Computed values

Calculations on the band of the Si-O stretch of OH bonded to Si (mixed with the bend of OH bonded to Si; motion of the slab's own bonds; the lower in wavenumber of 2 such; 2 modes per cell) at the reacting site before the step B-O-H* + Hf(NMe2)4 → B-O-Hf(NMe2)3* + HNMe2 (earlier: BCl3 binds at O-H and loses Cl as HCl, then H2O replaces the grafted group's Cl with OH, releasing HCl (twice)) on hydroxylated (101) face of α-cristobalite SiO2 with 4.9 OH nm⁻² present as single silanols (1.6 nm² cell) with r2SCAN+rVV10 (remark: such values missed their lab check in r2SCAN+rVV10) yield a harmonic freq. (intensity-weighted avg.) of 943 cm^-1.
Calculations on a vacant Hf site complexed with a Si-for-Hf substitution in o-hafnium dioxide (Pca21) (charge -4, C1 symmetry, local vibrational mode: the highest of 3, mainly a stretch of O-Si) with HSE06 at r2SCAN's lattice (remark: its lab check passed, but had no case like this) yield a harm. freq. of 1063 cm^-1.
With r2SCAN+rVV10, we obtain for the band of the O-H stretch of OH bonded to Ga and In (one mode per cell) at the reacting site before the step O-H* + MoO2Cl2 → O-MoO2Cl* + HCl on amorphous InGaZnO4 with 6.9 OH/nm² (1.2 nm² cell) (remark: such values missed their lab check in r2SCAN+rVV10; one small patch, and a learned potential made the glass) a harm. freq. of 3772 cm^-1, an anharmonic wavenumber ν̃_anh (Morse approximation) of 3586 cm^-1 and a harmonic frequency with H replaced by D of 2746 cm^-1.
With rev-vdW-DF2, we obtain for the band of the O-H stretch of OH bonded to two Al (one mode per cell) at the reacting site after the step O-H* + Ru(EtCp)2 → O-Ru(EtCp)* + EtCpH on hydroxylated alpha-Al2O3 (0001) carrying 15.3 × 10¹⁴ bridging OH/cm² (1.4 nm² cell) (remark: such values missed their lab check in r2SCAN+rVV10; the product may have lower forms) a harm. freq. of 3675 cm^-1.
Calculations on the band of the C-H stretch of CH3 bonded to N (the lower in wavenumber of 2 such; one mode per cell) at the reacting site after the step SiMe3(NMe2) → SiMe3* + NMe2* on Ru(0001), with a quarter layer of O in hcp hollows (2×2) (1.0 nm² cell) with DFT-PBEsol (remark: such values missed their lab check in r2SCAN+rVV10; the product may have lower forms) yield a harm. freq. of 2386 cm^-1.
With rev-vdW-DF2, we obtain for the band of the rock of CH3 bonded to N (the 3rd highest in wavenumber of 4 such; one mode per cell) at the reacting site after the step SiMe3(NMe2) → SiMe3* + NMe2* on Mo(110) with no preadsorbed species (1.1 nm² cell) (remark: such values missed their lab check in r2SCAN+rVV10; the product may have lower forms) a harm. freq. of 1042 cm^-1.
With PBEsol at r2SCAN's lattice, we obtain for a Mn-for-Ga substitution complexed with a Li-for-Ga substitution in hexagonal gallium(III) nitride (charge -1, Cs symmetry, local vibrational mode: the highest of 7, mostly of atoms other than the defect's Li) (remark: may lie within the host's longitudinal optical band) a harm. freq. of 761 cm^-1.
With r2SCAN+rVV10, we obtain for the band of the Hf-O stretch of O bonded to Hf and three Zr (mixed with the Zr-O stretch of O bonded to Hf and three Zr; Zr-O stretch of O bonded to Hf and Zr; one mode per cell) at the reacting site before the step O-HfCl3* + H2O → O-HfCl2(OH)* + HCl (earlier: HfCl4 binds at O-H and loses Cl as HCl) on hydroxylated (-111)-oriented monoclinic ZrO2 surface with 4.5 × 10¹⁴ bridging OH/cm² (1.3 nm² cell) (remark: such values missed their lab check in r2SCAN+rVV10; less sure, as it couples to atoms that were held) a harm. freq. of 530 cm^-1 and a harmonic frequency with H replaced by D of 533 cm^-1.